First-principles data

Calculations on a (0001) slab of Ta$_2$W intermetallic in P$\bar{3}$m1 (slab thickness = 8.5 Å) with HISS (remark: doubtful: it includes the strain energy of another functional's geometry) yield a surface energy σ of 3.33 J/m2.

With DFT (PBEsol), we obtain for a (100) slab of Pt$_2$LaB$_2$C in I4/mmm (slab thickness = 9.6 Å) a surface energy σ of 1.94 J/m2.

Calculations on a (010) slab of Cd$_4$SSe$_3$ in C2/m (slab thickness = 9.8 Å) with r²SCAN+SOC (remark: doubtful: it includes the strain energy of another functional's geometry) yield a surface energy σ of 0.67 J/m2.

Calculations on a (110) slab of RhPd$_8$ intermetallic in I4/mmm (slab thickness = 17.4 Å) with HSE06 hybrid DFT (remark: doubtful: it includes the strain energy of another functional's geometry) yield a surface energy σ of 1.45 J/m2.